Computed values

* hexagonal Cu5Ni4Co (P-6m2), (0001)-plane biaxial strain: -2.25%: PBE (remark: doubtful) cell volume per atom 11.0 Å^3/atom
* HfSn2 (P6222), +2.4% biaxial strain in the (0001) plane: r²SCAN+SOC N(E) within ~0.2 eV of EF 0.416 states/eV per atom, average of the two in-plane principal stresses (tension taken as positive) 4.767 GPa
* BaTaO3 (Pm-3m): PBEsol heat of formation -2.98 eV/atom
* monoclinic PbCs2Se3 (C2/m), in the unit cell of Cs2SnSe3: r²SCAN (remark: doubtful) harmonic mean of the directional hole effective masses 0.636 m_0
* face-centered cubic cobalt metal: PBE magnetic moment 1.69 μ_B/atom; vs experiment: saturation moment per atom 1.7 μB (close-packed cubic)
* orthorhombic Ru2NbSr3O9 (Cmmm), (001)-plane biaxial strain: +2%: MACE-MPA-0 (machine-learned potential) cell volume per atom 13.3 Å^3/atom
* cubic ordered AlSb0.25As0.75 (P-43m), (001)-plane biaxial strain: +1.5%: PBEsol cell volume per atom 24.8 Å^3/atom
* tetragonal ZnPtHf2 (P4mm): revPBE cell volume per atom 18.6 Å^3/atom
* ThCr2Si2-type Co2LaP2: SevenNet-l3i5 (machine-learned potential) heat of formation -1.04 eV/atom
* orthorhombic SnGeSi (Imm2), (100)-plane biaxial strain: -1.6%: PBE N(E) within ~0.2 eV of EF 0.070 states/eV per atom, energy relative to the unstrained structure 5.167 meV atom⁻¹, average of the two in-plane principal stresses (tension taken as positive) -2.026 GPa
* monoclinic WMn3P2As2 (Pm), (001)-plane biaxial strain: +1.2%: r²SCAN magnetic moment 0.87 μ_B/atom
* tetragonal ordered Ta0.5Nb0.5Se4 (P422), (001)-plane biaxial strain: +1.6%: PET-OMAD-S (machine-learned potential) energy relative to the unstrained structure 4.145 meV atom⁻¹, average of the two in-plane principal stresses (tension taken as positive) 1.812 GPa
* tetragonal BiAgO2 (P4mm), at a pressure of 1.5 GPa: PBE+D3(BJ) cell volume per atom 14.8 Å^3/atom
* cubic NiSi2 (nickel disilicide) (Fm-3m), -4.5% [001] uniaxial strain: GFN1-xTB (tight binding) (remark: without LO-TO splitting) highest-frequency Γ mode without LO–TO splitting 266 1/cm
* LiFeF3 (Cmc21), +1.2% biaxial strain in the (001) plane: LDA lattice constant a 2.750 Å, lattice constant b 14.99 Å, unit-cell parameter c 4.795 Å, mass per unit volume 4.024 g/cm³, average nearest-neighbor distance ⟨dNN⟩ 1.919 Å, shortest center-to-vertex distance in the F coordination polyhedron 1.859 Å
* monoclinic Sn8Cu3Au5 (C2/m), (001)-plane biaxial strain: -1.5%: PBE N(E) within ~0.4 eV of EF 0.368 states/eV per atom, energy relative to the unstrained structure 3.309 meV atom⁻¹, average of the two in-plane principal stresses (tension taken as positive) -1.549 GPa